When a silicon–nitrogen divacancy (VSi–VN) in β-silicon nitride (charge 0, spin 1/2, on the N site with 3 Si at a mean 1.73 Å, about Cs symmetry, nucleus: N with 2 Si at 1.62 to 1.63 Å, 3.06 Å from the atom with the most spin, mean of 2 alike) is calculated with HSE06, the ¹⁴N Fermi contact hyperfine constant is 7.63 MHz, the axial part b of the ¹⁴N hyperfine interaction (A∥ = a_iso + 2b) is 2.91 MHz, the quadrupolar coupling constant CQ for nitrogen-14 is -0.84 MHz, the η is 0.82, the net spin within the atom's Voronoi cell is 0.055 electrons and the spin-up minus spin-down s occupation in the atom's PAW sphere is 0.003 electrons.
When Al on Ga's site next to a vacancy of Ga in wurtzite GaN (space group P63mc) (charge -2, spin 1/2, about C1 symmetry, nucleus: N with 3 Ga at 1.92 to 1.93 Å, with the most spin) is calculated with DD-PBE0 on HSE06 geometries, the ¹⁴N Fermi contact hyperfine constant is 34.8 MHz, the axial part b of the ¹⁴N hyperfine interaction (A∥ = a_iso + 2b) is 37.7 MHz, the quadrupolar coupling constant CQ for nitrogen-14 is 3.90 MHz and the net spin within the atom's Voronoi cell is 0.820 electrons.